Simulation summary

BaIrAlO6 (P312), (11-20) surface, 7.6 Å film; r2SCAN+D3(BJ); ionization potential (IP) 5.98 eV
Ca2ZnO3(0 1 0) (Immm), 14.0 Å slab; r²SCAN; ionization potential (IP) 4.34 eV
CsZnInP2(1 0 0) (C2/m), 13.3 Å slab; HISS+SOC; ionization potential (IP) 4.11 eV
MgGa2GeN4 (I-42m), (100) surface, 6.9 Å film; HSE06; ionization potential (IP) 6.49 eV
MgCd2S2Se (Imm2), (100) surface, 10.4 Å film; LDA; ionization potential (IP) 6.21 eV
CsLiTeCl6(11-20) (P312), 9.9 Å slab; HSE06; ionization potential (IP) 7.11 eV
HfTiSSe3, nanosheet; HSE06; ionization potential (IP) 5.92 eV
TlCO2H(0 0 1) (Pnna), 8.7 Å slab; HISS+SOC; ionization potential (IP) 7.45 eV